First-principles data

compound; space group; functional; result
K₃Sr₂WO₆; P1̄; r2SCAN+U; "effective density of states for holes at T = 300 K 1.5e+21 cm⁻³; splitting between the top valence band and the next same-spin band 2.30 eV; energy separation between the spin-up and spin-down valence-band maxima 2.31 eV"
RbAg₂TiF₈; P1̄; DFT-r2SCAN; "effective density of states for holes at T = 300 K 4e+20 cm⁻³; splitting between the top valence band and the next same-spin band 0.70 eV; energy separation between the spin-up and spin-down valence-band maxima 0.24 eV"
ZnCrTeO₆; P3̄1c; DFT-r2SCAN; "effective density of states for holes at T = 300 K 2.7e+20 cm⁻³; splitting between the top valence band and the next same-spin band 0.04 eV; energy separation between the spin-up and spin-down valence-band maxima 0.88 eV"
Fe2OF3; Amm2; r2SCAN+U; "effective density of states for holes at T = 300 K 1.4e+21 cm⁻³; splitting between the top valence band and the next same-spin band 2.46 eV; energy separation between the spin-up and spin-down valence-band maxima 1.43 eV"
HgBr2; P-3m1; r2SCAN+rVV10; "effective density of states for holes at T = 300 K 2.3e+20 cm⁻³; valence-band separation Ev1 − Ev2 0.00 eV"
Na₃MnNp₂Se₆; C2/m; r2SCAN+rVV10; "effective density of states for holes at T = 300 K 1.2e+20 cm⁻³; splitting between the top valence band and the next same-spin band 0.11 eV; energy separation between the spin-up and spin-down valence-band maxima 1.28 eV"
InPuSn₂Br₈; P2/m; r2SCAN+rVV10; "effective density of states for holes at T = 300 K 9.8e+18 cm⁻³; splitting between the top valence band and the next same-spin band 0.15 eV; energy separation between the spin-up and spin-down valence-band maxima 0.10 eV"
Bi2ZnCrO6; P1; r2SCAN+U; "effective density of states for holes at T = 300 K 1.4e+20 cm⁻³; splitting between the top valence band and the next same-spin band 0.33 eV; energy separation between the spin-up and spin-down valence-band maxima 0.60 eV"
Tl₂VBr₆; C2/m; r2SCAN+U+rVV10; "effective density of states for holes at T = 300 K 2.9e+20 cm⁻³; splitting between the top valence band and the next same-spin band 0.00 eV; energy separation between the spin-up and spin-down valence-band maxima 0.04 eV"
LiAmCl₄; I4₁/a; DFT-r2SCAN; "effective density of states for holes at T = 300 K 4.3e+20 cm⁻³; splitting between the top valence band and the next same-spin band 0.00 eV; energy separation between the spin-up and spin-down valence-band maxima 1.01 eV"
Ho₂CuB₈O₁₆; Pbam; DFT-r2SCAN; "effective density of states for holes at T = 300 K 3.1e+20 cm⁻³; splitting between the top valence band and the next same-spin band 0.00 eV; energy separation between the spin-up and spin-down valence-band maxima 0.30 eV"
Cr2MoSiO6; P1; r2SCAN+U; "effective density of states for holes at T = 300 K 4.8e+19 cm⁻³; splitting between the top valence band and the next same-spin band 1.75 eV; energy separation between the spin-up and spin-down valence-band maxima 2.02 eV"
Sr₂NiCmO₆; Fm3̄m; r2SCAN+U; "effective density of states for holes at T = 300 K 2.2e+19 cm⁻³; splitting between the top valence band and the next same-spin band 0.21 eV; energy separation between the spin-up and spin-down valence-band maxima 0.53 eV"
paramontroseite VO₂; -; r2SCAN+U; "effective density of states for holes at T = 300 K 5.3e+20 cm⁻³; splitting between the top valence band and the next same-spin band 0.00 eV; energy separation between the spin-up and spin-down valence-band maxima 1.33 eV"
CeNdBr₅; P2₁/m; r2SCAN+rVV10; "effective density of states for holes at T = 300 K 3.7e+20 cm⁻³; splitting between the top valence band and the next same-spin band 0.00 eV; energy separation between the spin-up and spin-down valence-band maxima 2.97 eV"
Cs₂CrTiS₄; Fddd; r2SCAN+rVV10; "effective density of states for holes at T = 300 K 6.2e+20 cm⁻³; splitting between the top valence band and the next same-spin band 0.00 eV; energy separation between the spin-up and spin-down valence-band maxima 1.68 eV"